Crystal  System  Functional  Remark  Minimum He projectile energy E_min for the threshold recoil [eV]  Minimum Ne projectile energy E_min for the threshold recoil [eV]  Minimum Ar projectile energy E_min for the threshold recoil [eV]  Minimum Kr projectile energy E_min for the threshold recoil [eV]  Minimum Xe projectile energy E_min for the threshold recoil [eV]  Critical electron-beam energy for recoil ejection [keV]
hydroxylated monoclinic HfO2(001), with 7.6 bridging OH per nm², then modified (added HCl: 0.9 per nm²)  recoil ejection of Cl from the surface, kick along the outward normal to the Cl atom, which has 1 Cl-Hf bond to the surface and is outermost, 1.06 nm² cell at 0 K  r2SCAN molecular dynamics  not checked against measurements; it probably comes clear as an ion, and the cost of making it neutral is counted; from the kinematics of one elastic head-on hit from behind, so not a sputtering threshold  17.0  6.71  6.23  7.43  9.27  92.0
chlorine-modified wurtzite ZnO(101̄0) (formerly bare, O substituted by 2 Cl, 1.5 per nm²)  recoil ejection of Zn from the surface, Zn kicked along the outward surface normal, bonded by 2 Zn-O and 2 Zn-Cl bonds, 2.85 Å beneath the topmost atom, 1.34 nm² supercell, T = 0 K  r2SCAN molecular dynamics  not checked against measurements; it probably comes clear as an ion, and the cost of making it neutral is counted; it probably has to squeeze past another atom; from the kinematics of one elastic head-on hit from behind, so not a sputtering threshold  62.0  18.7  14.3  13.7  15.2  309